Calculated properties

[r²SCAN] C solute at the Σ9(114)[1-10] STGB in fcc Rh, A = 1.23 nm² per solute (remark: not checked against measurements; the host has moments that may be an artifact; the fracture surfaces are metastable): free-surface segregation energy from an interstitial site in bulk Rh (negative if bound) (solute at its most stable site on either fracture surface) = -1.39 eV